formula	space group	system	theory	remark	ZPE-uncorrected E_bind(B_i–vacancy) with attraction taken as positive [eV]	energy released when the vacancy captures an interstitial B atom (positive if exothermic, with r²SCAN zero-point correction) [eV]
Ta2AlC	P63/mmc	B trapped at a vacancy of C, B next to 6 Ta	PBEsol on rescaled r2SCAN geometries	not checked against measurements; the lowest interstitial has a host atom off its site, which may take a high barrier to reach; in the undisturbed crystal it would dissolve less, bind to vacancies more strongly and perhaps move faster	3.22	3.22
gold (Au)	Fm-3m, cubic	one boron atom captured by a single vacancy, nearest neighbors of B: 5 Au	PBEsol on rescaled r2SCAN geometries	not checked against measurements	0.13	0.12